Computed values

Hf3Ti (space group P63/mmc) was studied in r2SCAN meta-GGA, where its real part ε1 of the complex permittivity for 633 nm light equals 3.3 and its absorptive part ε2 of the complex permittivity for 633 nm light equals 27.
Within r2SCAN meta-GGA, ScPd5Te (space group P4/mmm) is found to have a real part ε1 of the complex permittivity for 633 nm light of -3.6 and an absorptive part ε2 of the complex permittivity for 633 nm light of 28.
Within r²SCAN+rVV10, SrPtSb (space group P-6m2) is found to have a real part ε1 of the complex permittivity for 633 nm light of -2.4 and an absorptive part ε2 of the complex permittivity for 633 nm light of 6.4.
Pt9In2Ga (space group P4/mmm) was studied in r2SCAN meta-GGA, where its real part ε1 of the complex permittivity for 633 nm light equals 6.5 and its absorptive part ε2 of the complex permittivity for 633 nm light equals 41.
Within r2SCAN meta-GGA, LaIn2 (space group P6/mmm) is found to have a real part ε1 of the complex permittivity for 633 nm light of -5.0 and an absorptive part ε2 of the complex permittivity for 633 nm light of 20.
Cu2P (space group Fm-3m) was studied in r2SCAN meta-GGA, where its real part ε1 of the complex permittivity for 633 nm light equals -4.5 and its absorptive part ε2 of the complex permittivity for 633 nm light equals 0.86.
La2Pt2Ag (space group P4/mbm) was studied in r2SCAN meta-GGA, where its real part ε1 of the complex permittivity for 633 nm light equals -1.3 and its absorptive part ε2 of the complex permittivity for 633 nm light equals 11.
Within r2SCAN meta-GGA, La3Ni2PtSn3 (space group P-62m) is found to have a real part ε1 of the complex permittivity for 633 nm light of 5.0 and an absorptive part ε2 of the complex permittivity for 633 nm light of 25.
Within r2SCAN meta-GGA, ThBe13 (space group Fm-3c) is found to have a real part ε1 of the complex permittivity for 633 nm light of 4.8 and an absorptive part ε2 of the complex permittivity for 633 nm light of 17.
Within r2SCAN meta-GGA, Ba2Pd4ZnGe3 (space group P-4m2) is found to have a real part ε1 of the complex permittivity for 633 nm light of -7.0 and an absorptive part ε2 of the complex permittivity for 633 nm light of 13.
Ir5Zn2SiB2 (space group P4/mbm) was studied in r2SCAN meta-GGA, where its real part ε1 of the complex permittivity for 633 nm light equals 9.1 and its absorptive part ε2 of the complex permittivity for 633 nm light equals 18.
Sc6Rh5Au (space group Cmmm) was studied in r2SCAN meta-GGA, where its real part ε1 of the complex permittivity for 633 nm light equals -5.0 and its absorptive part ε2 of the complex permittivity for 633 nm light equals 9.3.
Within r2SCAN meta-GGA, Ba4PtAg (space group P4/mmm) is found to have a real part ε1 of the complex permittivity for 633 nm light of -4.4 and an absorptive part ε2 of the complex permittivity for 633 nm light of 3.7.
Within r2SCAN meta-GGA, La3Rh3Ga8 (space group Immm) is found to have a real part ε1 of the complex permittivity for 633 nm light of 1.9 and an absorptive part ε2 of the complex permittivity for 633 nm light of 26.
Within r2SCAN meta-GGA, HfCo2SiB (space group I4mm) is found to have a real part ε1 of the complex permittivity for 633 nm light of -2.7 and an absorptive part ε2 of the complex permittivity for 633 nm light of 20.
Within r2SCAN meta-GGA, LaYB12 (space group P4/mmm) is found to have a real part ε1 of the complex permittivity for 633 nm light of 1.9 and an absorptive part ε2 of the complex permittivity for 633 nm light of 1.2.
Fe2CoPdN (space group P4/mmm) was studied in r2SCAN meta-GGA, where its real part ε1 of the complex permittivity for 633 nm light equals 2.9 and its absorptive part ε2 of the complex permittivity for 633 nm light equals 17.
Ca3AuGa3Sn2 (space group P-62m) was studied in r2SCAN meta-GGA, where its real part ε1 of the complex permittivity for 633 nm light equals -2.7 and its absorptive part ε2 of the complex permittivity for 633 nm light equals 34.
Ca3Pd2Au7 (space group R-3m) was studied in r2SCAN meta-GGA, where its real part ε1 of the complex permittivity for 633 nm light equals -6.1 and its absorptive part ε2 of the complex permittivity for 633 nm light equals 12.
Within r2SCAN meta-GGA, CaSc3Pd8 (space group R3m) is found to have a real part ε1 of the complex permittivity for 633 nm light of -3.9 and an absorptive part ε2 of the complex permittivity for 633 nm light of 23.
HfNiBC (space group P4/nmm) was studied in r2SCAN meta-GGA, where its real part ε1 of the complex permittivity for 633 nm light equals -3.6 and its absorptive part ε2 of the complex permittivity for 633 nm light equals 16.
Within r²SCAN+rVV10, AuSn5Se4 (space group I4/mmm) is found to have a real part ε1 of the complex permittivity for 633 nm light of -0.07 and an absorptive part ε2 of the complex permittivity for 633 nm light of 32.
Pt4SnSb3 (space group Pmm2) was studied in r2SCAN meta-GGA, where its real part ε1 of the complex permittivity for 633 nm light equals -11 and its absorptive part ε2 of the complex permittivity for 633 nm light equals 19.
La2MgPt2 (space group P4/mbm) was studied in r2SCAN meta-GGA, where its real part ε1 of the complex permittivity for 633 nm light equals -5.4 and its absorptive part ε2 of the complex permittivity for 633 nm light equals 12.
Y3Pd12Ga (space group P4/mmm) was studied in r2SCAN meta-GGA, where its real part ε1 of the complex permittivity for 633 nm light equals 12 and its absorptive part ε2 of the complex permittivity for 633 nm light equals 21.
Within r2SCAN meta-GGA, TiRe (space group Pm-3m) is found to have a real part ε1 of the complex permittivity for 633 nm light of 3.1 and an absorptive part ε2 of the complex permittivity for 633 nm light of 13.
Within r2SCAN meta-GGA, BaPt2In (space group P63/mmc) is found to have a real part ε1 of the complex permittivity for 633 nm light of -3.7 and an absorptive part ε2 of the complex permittivity for 633 nm light of 8.8.
Within r2SCAN meta-GGA, KCo2S2 (space group I4/mmm) is found to have a real part ε1 of the complex permittivity for 633 nm light of 6.2 and an absorptive part ε2 of the complex permittivity for 633 nm light of 3.2.
YRh2Al3 (space group P6/mmm) was studied in r2SCAN meta-GGA, where its real part ε1 of the complex permittivity for 633 nm light equals -3.3 and its absorptive part ε2 of the complex permittivity for 633 nm light equals 7.8.
Within r2SCAN meta-GGA, ScIrH3 (space group Cmcm) is found to have a real part ε1 of the complex permittivity for 633 nm light of 10 and an absorptive part ε2 of the complex permittivity for 633 nm light of 3.4.
Y6CS5 (space group C2/m) was studied in r2SCAN meta-GGA, where its real part ε1 of the complex permittivity for 633 nm light equals -2.5 and its absorptive part ε2 of the complex permittivity for 633 nm light equals 1.9.
Within r2SCAN meta-GGA, La2ScRh4Si3 (space group P-4m2) is found to have a real part ε1 of the complex permittivity for 633 nm light of 6.5 and an absorptive part ε2 of the complex permittivity for 633 nm light of 16.